DFT results

the aqueous conversion of [Pb(OH)(H2O)4]⁺ (roughly square pyramidal, singlet) to [Pb(OH)(H2O)]⁺ (bent, singlet), balanced by liquid water / LC-ωPBE-D3(BJ)/SMD//B3LYP-D4 with no outer waters (remark: not checked against measurements) / standard free energy change ΔG° at 25 °C -10.0 kJ/mol
aqueous conversion of [InCl4(H2O)2]⁻ (distorted octahedral, singlet) to [InCl4]⁻ (tetrahedral, singlet), water gained or lost referenced to the liquid / LC-ωPBE-D3(BJ)/SMD//B3LYP-D4 with no outer waters (remark: not checked against measurements) / standard free energy change ΔG° at 25 °C -23.3 kJ/mol
aqueous conversion of [Ce(C3H2O4)(OH)(H2O)6] (dodecahedral, doublet, ligand bound by 1 carboxyl O) to [Ce(C3H2O4)(OH)(H2O)4] (capped octahedral, doublet, ligand bound by 2 carboxyl O), balanced by liquid water; ligand, in any protonation state: malonate / LC-ωPBE-D3(BJ)/SMD//B3LYP-D4 with no outer waters (remark: not checked against measurements) / standard free energy change ΔG° at 25 °C -22.2 kJ/mol
aqueous conversion of [Cu(HS)(H2O)] (linear, singlet) to [Cu(HS)(H2O)2] (T-shaped, singlet), balanced by liquid water; ligand, in any protonation state: sulfide / r²SCAN-D4/SMD//B3LYP-D4 with no outer waters (remark: not checked against measurements) / standard free energy change ΔG° at 25 °C 2.9 kJ/mol
aqueous conversion of [Al(C2H5NO2)(OH)(H2O)4]²⁺ (octahedral, singlet, ligand bound by 1 carboxyl O, protonated at amine N) to [Al(C2H4NO2)(H2O)4]²⁺ (octahedral, singlet, ligand bound by 1 amine N and 1 carboxyl O), balanced by liquid water; ligand, in any protonation state: glycinate / r²SCAN-D4/SMD//B3LYP-D4 with no outer waters (remark: not checked against measurements) / standard free energy change ΔG° at 25 °C 6.5 kJ/mol
aqueous conversion of [YCl2(H2O)6]⁺ (dodecahedral, singlet) to [YCl2(H2O)4]⁺ (octahedral, singlet), water gained or lost referenced to the liquid / ωB97M-V/SMD//B3LYP-D4 with no outer waters (remark: not checked against measurements) / standard free energy change ΔG° at 25 °C 16.0 kJ/mol
aqueous conversion of [Ni(C7H4O3)(H2O)4] (octahedral, triplet, ligand bound by 1 carboxyl O and 1 phenolic O) to [Ni(C7H4O3)(H2O)3] (square pyramidal, triplet, ligand bound by 1 carboxyl O and 1 phenolic O), balanced by liquid water; ligand, in any protonation state: salicylate / ωB97M-V/SMD//B3LYP-D4 with no outer waters (remark: not checked against measurements) / standard free energy change ΔG° at 25 °C 18.3 kJ/mol
aqueous conversion of [In(C4H4O5)(H2O)3]⁺ (octahedral, singlet, ligand bound by 1 alcohol OH and 2 carboxyl O, protonated at coordinated alcohol O) to [In(C4H5O5)(OH)(H2O)4]⁺ (octahedral, singlet, ligand bound by 1 carboxyl O, protonated at alcohol O and carboxyl O), balanced by liquid water; ligand, in any protonation state: L-malate / ωB97M-V/SMD//B3LYP-D4 with no outer waters (remark: not checked against measurements) / standard free energy change ΔG° at 25 °C 26.1 kJ/mol
aqueous conversion of [Co(C3H10N2)(H2O)4]²⁺ (octahedral, quartet, ligand bound by 2 amine N) to [Co(C3H10N2)(H2O)3]²⁺ (trigonal bipyramidal, quartet, ligand bound by 2 amine N), balanced by liquid water; ligand, in any protonation state: 1,3-diaminopropane / PBE0-D3(BJ)/SMD//B3LYP-D4 with no outer waters (remark: not checked against measurements) / standard free energy change ΔG° at 25 °C 7.5 kJ/mol
aqueous conversion of [Zn(C2H7O7P2)(H2O)4]⁺ (octahedral, singlet, ligand bound by 2 phosphoryl O, protonated at alcohol O and phosphoryl O ×3) to [Zn(C2H7O7P2)(H2O)5]⁺ (octahedral, singlet, ligand bound by 1 phosphoryl O, protonated at alcohol O and phosphoryl O ×3), balanced by liquid water; ligand, in any protonation state: 1-hydroxyethane-1,1-diphosphonate / LC-ωPBE-D3(BJ)/SMD//B3LYP-D4 with no outer waters (remark: not checked against measurements) / standard free energy change ΔG° at 25 °C 5.1 kJ/mol
aqueous conversion of [Nb(C6H6O7)(OH)3] (distorted octahedral, singlet, ligand bound by 1 alcohol O and 2 carboxyl O, protonated at carboxyl O ×2) to [Nb(C6H6O7)(OH)3(H2O)] (octahedral, singlet, ligand bound by 1 alcohol O and 1 carboxyl O, protonated at carboxyl O ×2), balanced by liquid water; ligand, in any protonation state: citrate / PBE0-D3(BJ)/SMD//B3LYP-D4 with no outer waters (remark: not checked against measurements) / standard free energy change ΔG° at 25 °C 12.5 kJ/mol
aqueous conversion of [NbOCl(OH)4]²⁻ (distorted octahedral, singlet) to [NbO2Cl(OH)2]²⁻ (trigonal bipyramidal, singlet), water gained or lost referenced to the liquid / PBE0-D3(BJ)/SMD//B3LYP-D4 with no outer waters (remark: not checked against measurements) / standard free energy change ΔG° at 25 °C 3.6 kJ/mol